First-principles data

## LiBiSe2 (R-3m)
DFT-r2SCAN results
volume: 24 Å³ per atom

## OPb$_3$Zr$_5$ (P6$_3$/mcm)
phonons alone in PBEsol, at 300 K results
mean free path of electrons at 300 K: 3.9 nm

## Cu (copper) (Fm$\bar{3}$m)
DFT-r2SCAN results
energy of formation: 0.0 eV per atom

## H$_4$TaTi (P4/mmm)
DFT-r2SCAN results
energy of formation: -0.3 eV per atom